First-principles data

An isolated sheet of HfZrTi2S8 was studied in GGA-PBEsol, where its ionization potential equals 6.00 eV. Within r²SCAN, Ca2LaYIr2Zn2 (C2, monoclinic) is found to have a density of states within about 0.4 eV of the Fermi level of 0.599 states/eV per atom and an energy of mixing from CaLaIrZn and CaYIrZn in the Amm2 structure of 0.096 meV/atom. Lu5ScHf2N8 (Immm, orthorhombic) was studied in PET-OMat-S (machine-learned potential), where its bulk modulus equals 201 GPa. Within HSE, a (110) slab of CaV3O8 (C2/m, monoclinic) (14.0 Å thick layer) is found to have an ionization potential of 6.63 eV. Within HSE, an isolated sheet of Mo2VSe6 (Cm, monoclinic) (2 layers thick) is found to have a net magnetic moment of 0.11 μB per atom. InPS2Se2 (C2, monoclinic) was studied in PET-MAD-S 1.6 (machine-learned potential), where its bulk modulus equals 20 GPa. Within GGA-PBEsol, a neutral native Pt interstitial in Ba2Pt3 (C2/c, monoclinic) (supercell of 30 atoms) is found to have a density of states within about 0.4 eV of the Fermi level of 0.359 states/eV per atom. Experimentally, bulk Ga (Cmce) has a band gap of 0 eV (a metal, no gap). A (110) slab of Ga-III (18.0 Å thick layer) was studied in r²SCAN, where its calculated band gap equals 0.00 eV. Within r2SCAN+D3(BJ), a neutral Ta monovacancy in TaNb2WS8 (P-6m2, hexagonal) (supercell of 48 atoms) is found to have a density of states within about 0.4 eV of the Fermi level of 0.493 states/eV per atom. K2SCl6 (Fm-3m) was studied in TPSS, where its mean electron effective mass equals 0.59 electron masses. MgGaAlS3Se (P1) was studied in mTASK, where its hole mass (harmonic mean over directions) equals 1.486 m_e. Within GGA-PBEsol, an As atom occupying an O lattice site (site 2 of 3) in Ruddlesden–Popper Sr3Ti2O7 (I4/mmm, tetragonal) (site fraction 1/14) is found to have a substitution energy of 6.49 eV.